1. FE BaTiO₃ (tetragonal, P4mm, (001) orientation) contacted on both sides by VN(001) electrodes shorted together, 16 cation planes thick, ending in TiO2 below and BaO above, rock-salt VN strained to fit the film, abrupt single-domain model, polarized away from the top interface, at the interface that the polarization points toward: r2SCAN+rVV10 (remark: not checked against measurements) areal density of contacts from the film's O to the electrode's V 12.7 per nm², shortest length of contacts from the film's O to the electrode's V 1.96 Å, mean length of contacts from the film's O to the electrode's V 2.00 Å, areal density of contacts from the film's Ti to the electrode's N 6.4 per nm², shortest length of contacts from the film's Ti to the electrode's N 2.11 Å, mean length of contacts from the film's Ti to the electrode's N 2.11 Å